Simulation summary

An In atom (neighbours O at 2.10, 2.15, 2.18, 2.26 and 2.30 Å; H at 1.86 Å; nearest metal Ga at 3.00 Å; 1.86 Å from the defect) at interstitial H (charge -1; as H on metal; nearest metals In at 1.9 Å, In at 2.1 Å, Ga at 3.1 Å, Ga at 3.1 Å and Zn at 3.4 Å) in InGaZnO4 in a low-density amorphous state at 5.24 g/cm³ was studied in LAK ΔSCF on r2SCAN geometries (remark: not checked against measurements; a learned potential made the glass; usually not the lowest form at this charge; without the cell's charged background, about 0.2 eV higher per unit of positive charge), where its core-level In 3d binding-energy shift (relative to its element's mean in the defect-free film) equals -0.58 eV.
the loss of one H atom from adsorbed CH3 to the Ru(0001) surface, leaving CH2* and H* was studied in optB88-vdW//rev-vdW-DF2 (remark: not checked against measurements), where its reaction energy (each species adsorbed separately) equals -0.13 eV.
the reaction 2 Ru(C6H6)(chd)(g) + 3 SiH3N(CH3)2(g) → Ru2Si3(s) + 2 C6H6(g) + 3 CH3NCH2(g) + 6 C2H2(g) + 8 H2(g) (chd: 1,3-cyclohexadiene) was studied in rev-vdW-DF2 (remark: this method missed its lab check, putting depositions too far uphill), where its electronic reaction energy equals 13.07 eV, its reaction free energy with each gas at 1 bar (200 °C) equals 1.91 eV, its reaction free energy with each gas at 1 bar (300 °C) equals -0.07 eV and its reaction free energy with each gas at 1 bar (400 °C) equals -2.07 eV.
polar orthorhombic (Pca21) HfO2 with Ca on 3.12% of the cation sites and compensating vacancies on 1.56% of the O sites ((111) film at +3% biaxial strain, one quasi-random Hf31CaO63 cell, uniform polarization reversal with oxygen crossing the cation planes, through Pbcm) was studied in r2SCAN+rVV10 (remark: not checked against measurements), where its switching barrier equals 173.9 meV per formula unit, its energy of the reversed state relative to the start, with the dopants left in place equals -3.4 meV per formula unit, its spontaneous polarization (half the charge switched along c) equals 74.9 μC/cm² and its spontaneous polarization (normal to the film) equals 42.1 μC/cm².
The reaction SiCl4(g) → SiCl3* + Cl* (dissociative adsorption) at two neighbouring atoms of a step's edge (bare C and bare C) on otherwise H-passivated 4H-SiC(0001) surface with bilayer-high steps (2.62 nm² cell) was studied in HSE06-D3(BJ)//r2SCAN+rVV10 (remark: not checked against measurements), where its adsorption energy before reaction (negative if bound) equals -0.52 eV and its reaction energy (from the separated reactants to the product) equals -1.65 eV.
The band of the Si-H stretch of SiH bonded to three Si (2 modes per cell) at the reacting site after the step Cl* + H* → HCl(g) (at two bonded surface atoms (Si-Cl and Si-H)) on otherwise H-terminated Si(110) (1.3 nm² cell) was studied in rev-vdW-DF2 (remark: not checked against measurements; the product may have lower forms), where its infrared intensity (per cell, field normal to the surface) equals 20 km/mol.
AlTi2C MAX phase was studied in r2SCAN + Boltzmann transport (remark: this method missed its lab check), where its phonon-limited resistivity at 673 K (along a) equals 23.0 μΩ cm, its phonon-limited resistivity at 673 K (along c) equals 87.5 μΩ cm and its phonon-limited resistivity at 673 K (averaged over directions) equals 30.5 μΩ cm.
Within LAK ΔSCF on r2SCAN geometries, an O atom (neighbours Ga at 1.87 Å (which has 3 O), Zn at 2.02 Å (4 O), In at 2.22 Å (5 O), In at 2.31 Å (6 O); 2.91 Å from the defect) at interstitial H (charge -1; as H on metal; nearest metals Ga at 1.5 Å, In at 2.3 Å, In at 2.9 Å, In at 3.1 Å and In at 3.3 Å) in amorphous indium gallium zinc oxide with an atomic ratio of In:Ga:Zn = 2:1:1 (remark: not checked against measurements; a learned potential made the glass; usually not the lowest form at this charge; includes a lasting rearrangement of the glass; without the cell's charged background, about 0.2 eV higher per unit of positive charge) is found to have a core-level O 1s binding-energy shift (relative to its element's mean in the defect-free film) of 0.54 eV.
CHNH2 on Si-terminated tetragonal MoSi2(112) was studied in rev-vdW-DF2 (remark: the surface itself rearranges), where its shortest bond from adsorbate C to surface Si equals 1.96 Å, its C-H bond length within the adsorbate equals 1.10 Å, its C-N bond length within the adsorbate equals 1.42 Å and its N-H bond length within the adsorbate equals 1.02 Å.
GaEt3 adsorbed on hydroxylated monoclinic HfO2(-111), with 2.3 terminal OH and 2.3 bridging OH per nm² (coverage 0.76 per nm², intact) was studied in r2SCAN+rVV10, where its shortest bond from adsorbate C to surface Hf equals 2.90 Å, its shortest bond from adsorbate Ga to surface O equals 2.08 Å, its largest change in Ga-C bond length on adsorption equals 0.037 Å and its largest change in C-H bond length on adsorption equals 0.011 Å.
Within HSE06 ΔSCF on r2SCAN+rVV10 geometries, a Ta atom (bonded to 5 Cl, and to O of the surface) of intact adsorbed TaCl5 on dried amorphous SiO2, with strained, exposed Si and 1.4 free OH per nm² (coverage 0.69 per nm²) (remark: its lab check passed, but had no case like this; one small patch, and a learned potential made the glass; the surface is metastable, as it has a lower form; its calibration, in a metal, may not carry over; at best metastable, as a reacted form is lower; a bond of the surface opens; less sure for a transition metal in a compound) is found to have a core-level Ta 4f7/2 binding energy (from the vacuum level of the adsorbate-free surface, calibrated to one measured line) of 31.57 eV.
the first intermediate in the aqueous cleavage of the Si-Si bond of Si(SiH3)2(OH)-SiH3 (a cluster model of silicon) by F⁻ (1 further explicit water, etchant at 1 mol/L, associative path; at this point: adduct) was studied in B3LYP-D4/C-PCM, where its Si-Si distance (bond to the leaving group) equals 2.341 Å, its Si-F distance (new bond) equals 2.323 Å and its angle between the new bond and the bond to the leaving group equals 75 degrees.
the reaction CCCHCHCCO* → CCHCHCC* + CO* on Mo(111) was studied in r2SCAN+rVV10//rev-vdW-DF2 (remark: the same calculation in rev-vdW-DF2 missed its lab check; the saddle has no imaginary mode on a rigid slab), where its activation barrier from the adsorbed reactant equals 0.76 eV.
Within optB86b-vdW, an antiparallel bilayer of SnS2 in AbC AcB stacking (at +4% biaxial strain, sites lettered from the bottom, anions in capitals) (remark: not checked against measurements; sensitive to the choice of valence shells) is found to have an interlayer spacing between the facing atomic planes of 2.826 Å.
Within r2SCAN with spin–orbit coupling, Nb5N6 (space group #193) (r2SCAN structure) is found to have a mean Fermi velocity of 2.88 ×10⁵ m/s.
Within r2SCAN meta-GGA, Ar trapped at a vacancy of N in TiN (space group Fm-3m) (Ar next to 6 Ti and 12 N, including the vacancy's formation, Ar taken from Ar gas, removed N referred to the pure element) (remark: not checked against measurements) is found to have a solution energy (without zero-point energy) of 11.22 eV and a solution energy (with zero-point energy) of 11.27 eV.
solid Ni(C10H20N3S2)2 (C10H20N3S2 has SMILES CCN(CC)C(=S)N=C([S-])N(CC)CC) (molecular crystal, space group P-1, 2 formula units per primitive cell) was studied in r2SCAN-D4//rev-vdW-DF2 (remark: the same calculation in rev-vdW-DF2 missed its lab check on differences between like compounds; melting and decomposition are ignored; this method overstates metal-organics' vapor pressures, on average over tenfold; a very soft mode may overstate the entropy and pressure), where its log10 of the vapor pressure in Pa (25 °C) equals -13.2, its log10 of the vapor pressure in Pa (275 °C) equals 2.5, its log10 of the vapor pressure in Pa (325 °C) equals 4.0, its log10 of the vapor pressure in Pa (375 °C) equals 5.3 and its sublimation temperature at a vapor pressure of 1 Torr equals 539 K.
7.7 O atoms/nm² at the interface between FeB-type TiSi(010) and FeB-type TiSi(010) (listed from the bottom up, close-packed rows parallel) was studied in DFT (PBEsol) (remark: the same calculation in r2SCAN missed its lab check; an idealized interface; the parted faces rebuild), where its work of separation (at the weakest cut) equals 2.30 J/m².
Pd on In's site in bixbyite In2O3 (space group Ia-3) (in its lowest form at each charge) was studied in HSE06 hybrid DFT (remark: not checked against measurements), where its change in formation energy at a hydrostatic volume change of -1.5% (charge +1, Fermi level at the valence band top) equals -108 meV, its change in formation energy at a hydrostatic volume change of +1.5% (charge +1, Fermi level at the valence band top) equals 103 meV, its change in formation energy at -2% biaxial strain in the (001) plane in the most favourable orientation (charge +1, Fermi level at the valence band top) equals -112 meV, its change in formation energy at +2% biaxial strain in the (001) plane in the most favourable orientation (charge +1, Fermi level at the valence band top) equals 172 meV, its change in formation energy at -1% strain under uniaxial stress along [110] in the most favourable orientation (charge +1, Fermi level at the valence band top) equals -27 meV and its change in formation energy at +1% strain under uniaxial stress along [110] in the most favourable orientation (charge +1, Fermi level at the valence band top) equals 18 meV.
Within B2GP-PLYP-D3(BJ)//ωB97X-D3(BJ), the gas-phase dissociative ionization e⁻ + Al(NEtMe)2 → Al(NEtMe)⁺ + NEtMe + 2 e⁻ (remark: not checked against measurements) is found to have a thermochemical threshold energy at 0 K of 9.72 eV.
An Au(Zr) center in baddeleyite (ZrO2) was studied in r2SCAN meta-GGA, where its Bader charge of the Au atom (defect charge +1) equals 1.71 e, its Bader charge of the Au atom (defect charge -1) equals 1.24 e, its Bader charge of the Au atom (defect charge -2) equals 0.93 e and its Bader charge of the Au atom (defect charge -3) equals 0.41 e.
Within RPBE + dilute-defect thermodynamics, LaSi2 (space group #141) (0.2 at.% excess La) (remark: the same calculation in r2SCAN missed its lab check on diffusion in compounds) is found to have an effective activation energy at 300 °C of diffusion by the Si vacancy, formation plus migration (in the basal plane) of 0.42 eV and an effective activation energy at 300 °C of diffusion by the La antisite-vacancy pair, formation plus migration (in the basal plane) of 3.77 eV.
the reaction Ti(C6H6)* → Ti(cyclo[CCHCHCHCHCH])* + H* on Al-terminated Al3Ti(110) was studied in rev-vdW-DF2 (remark: this method puts whole depositions too far uphill), where its reaction energy (each species adsorbed separately) equals 0.76 eV.
the gas-phase dissociative ionization e⁻ + ZnEt(NHMe) → ZnEt⁺ + NHMe + 2 e⁻ was studied in B2GP-PLYP-D3(BJ)//ωB97X-D3(BJ) (remark: not checked against measurements), where its thermochemical threshold energy at 0 K equals 10.10 eV.